DFT results

Q: What does PBEsol give for ordered Sn₀.₆Si₀.₃₅Ge₀.₀₅ (Pm)?
A: The mixing energy relative to Sn₃Ge₂ and Sn₃Si₂ in the Cm structure is 2.837 meV/atom.

Task: estimate the PBEsol result for ordered Sn₀.₆Si₀.₁Ge₀.₃ (Pm).
Answer: mixing energy relative to Sn₃Ge₂ and Sn₃Si₂ in the Cm structure 2.113 meV/atom

Q: What does PBE give for ordered Sn₀.₆Si₀.₂Ge₀.₂ (Pm) (remark: doubtful: it includes the strain energy of another functional's geometry)?
A: The mixing energy relative to Sn₃Ge₂ and Sn₃Si₂ in the Cm structure is 1.881 meV/atom.